Task: estimate the r2SCAN meta-GGA result for the Li-Ca pair (Liᵢ–Ca_Ga) in GaN.
Answer: trap level Et − Ev (1+/0) -0.08 eV

Task: estimate the HSE06 hybrid DFT result for a 6H-Ba₃CaRu₂O₉(0001) slab (top layer a half layer of Ca, then 3 O, from the bulk band edges).
Answer: EA 1.27 eV

Task: estimate the r2SCAN meta-GGA result for the random-alloy phase of Cu₂HgSiSe₃S in Pmn2₁.
Answer: mean nearest-neighbor Cu–Se bond distance 2.42 Å, mean nearest-neighbor Cu–S bond distance 2.29 Å, mean nearest-neighbor Hg–Se bond distance 2.68 Å, mean nearest-neighbor Hg–S bond distance 2.64 Å, mean nearest-neighbor Si–Se bond distance 2.30 Å and mean nearest-neighbor Si–S bond distance 2.16 Å

Task: estimate the r2SCAN meta-GGA result for the (001) surface of HoNiGe2 in Cmcm (ending in HoNiGe2 over HoNiGe2).
Answer: outward shift δz of outer Ho atoms with respect to mid-slab -0.18 Å and outward shift δz of outer Ni atoms with respect to mid-slab -0.06 Å

Q: What does HSE06 hybrid DFT give for a FeSnF₄(101) slab in P1̄ (top layer F, then Fe, from the bulk band edges)?
A: The EA is 2.52 eV.

Task: estimate the r²SCAN with HSE06 band edges result for a Sr vacancy (V_Sr) in β-SrNH (in the growth that favours it most).
Answer: formation energy in the +1 charge state with the Fermi level at the valence band maximum 1.44 eV and formation energy in the -2 charge state with the Fermi level at the valence band maximum 5.44 eV

Task: estimate the r²SCAN+rVV10 result for PbI₂ in R3̄m.
Answer: calculated monolayer band gap 2.95 eV, calculated smallest direct gap of the isolated layer 3.30 eV and calculated Eg (monolayer, with SOC) 2.12 eV

Task: estimate the r²SCAN with HSE06 band edges result for Cl on O's site in Y2WO6 in P212121 (site 4a at 0.18 0.64 0.82).
Answer: ZPL (h⁺ capture at q = 0) 3.94 eV, lattice relaxation energy for hole capture by the 0 charge state 0.99 eV, average vibrational quantum for hole capture by a center of charge 0 75 meV, HR factor S, lower limit (h⁺ capture, charge state 0) 13.2, classical activation barrier to radiationless hole capture at a centre of charge 0 2.18 eV and emission maximum assuming radiative hole capture by a center of charge 0 2.94 eV

Q: What does r²SCAN+rVV10 give for SrCaRu in C2/m?
A: The exfoliation energy per unit area is 53.8 meV Å⁻², the exfoliation energy per atom is 234 meV per atom, the single-layer electronic density of states at the Fermi energy is 0.88 per eV per atom, the work function W of the 2D sheet is 2.92 eV and the net magnetisation M of the isolated layer is 0.17 μB per formula unit.

Task: estimate the r2SCAN meta-GGA result for a V₆GeSb(111) slab in Pm3̄ (top layer 3 V, then Sb).
Answer: electron work function 3.85 eV

Q: What does r²SCAN with HSE06 band edges give for N at the O position (N_O) in HfSnSi₂O₇ in C2 (site 2b at 0 0.63 0.5) (remark: further charges may be stable)?
A: The trap level Et − Ev (1+/1−) is 1.45 eV and the trap depth Ec − Et (1+/1−) is 2.71 eV.

Task: estimate the r²SCAN+rVV10 result for a Sn₄Se₃S(101̄) slab in Pm (top layer Sn, then Sn and Se, from the bulk band edges).
Answer: EA 3.82 eV